Simulation summary

InGaSc2Al4O12 (#2) | GGA-PBE (remark: doubtful: the cell and its end members may not have kept one structure) | mixing energy relative to InScAl2O6 and GaScAl2O6 in the P21/c structure: 9.297 meV atom⁻¹